At the PBEsol on r2SCAN geometries level, Ag in solid solution in orthorhombic titanium monosilicide [Pnma] (rich limits from the elemental reference phases or the onset of spontaneous vacancy formation, neglecting secondary compound phases) (remark: the same calculation in r2SCAN missed its lab check; this route is in doubt) shows an equilibrium activation energy of diffusion by Si vacancies, from its most stable site (Ti-rich) of 4.16 eV and an equilibrium activation energy of diffusion by Si vacancies, from its most stable site (Si-rich) of 6.78 eV.
According to optB86b-vdW on r2SCAN geometries, Sb in solid solution in tetragonal molybdenum disilicide [I4/mmm] (rich limits from the elemental reference phases or the onset of spontaneous vacancy formation, neglecting secondary compound phases) (remark: the same calculation in r2SCAN missed its lab check; may not be converged with the cell's size; this route is in doubt) has an equilibrium activation energy of diffusion by Si vacancies, from its most stable site (Mo-rich) of 1.57 eV and an equilibrium activation energy of diffusion by Si vacancies, from its most stable site (Si-rich) of 2.26 eV.
At the RPBE on r2SCAN geometries level, dissolved Cu in RuSi [Pm-3m] (rich limits set by the pure elements or spontaneous vacancies, ignoring other compounds) (remark: the same calculation in r2SCAN missed its lab check; may not be converged with the cell's size; this route is in doubt) shows an equilibrium activation energy of diffusion by Si vacancies, from its most stable site (Ru-rich) of 2.21 eV and an equilibrium activation energy of diffusion by Si vacancies, from its most stable site (Si-rich) of 2.68 eV.